{"compound": "gallium mononitride", "system": "chromium substitutional on gallium (CrGa), charge +1, spin 1, about C3v symmetry, nucleus: Ga with 4 N at 1.94 to 1.99 Å, 3.2 Å from the atom with the most spin, mean of 3 alike", "method": "r2SCAN on HSE06 geometries", "remark": "the isotropic part lacks core polarization; in a test radical the isotropic part was over 25% off the all-electron value", "isotropic hf interaction constant a of ⁶⁹Ga [MHz]": 26.5, "axial hyperfine coupling constant b of ⁶⁹Ga (with A∥ = a + 2b) [MHz]": 1.59}